Calculated properties

We ran r²SCAN on HSE06 geometries on a nearest-neighbor Ti(Mg)–B(Mg) pair in rock-salt magnesium oxide (charge 0, spin 3/2, about C1 symmetry, nucleus: Ti with 6 O at 2.08 to 2.26 Å, part of the defect and with the most spin) (remark: transition-metal guests' couplings missed their lab check; a state with opposed spins is lower; the ground state is unsure; the orbital term is left out, and may be large; in a test radical the isotropic part was over 25% off the all-electron value) and found that its ⁴⁷Ti anisotropic hyperfine coupling b (A∥ = a + 2b) is -4.80 MHz. When copper cluster (n = 4) on a bare InP(110) substrate (lowest form found, unreacted with the surface) is calculated with HSE06+D3(BJ)//r²SCAN+rVV10 (remark: the same calculation in r2SCAN+rVV10 missed its lab check; an atom lies within the surface; includes a change of depth between the clusters; rests on an intact structure that is metastable against reacting with the surface), the dissociation energy into adsorbed 2-atom and 2-atom clusters is 0.27 eV.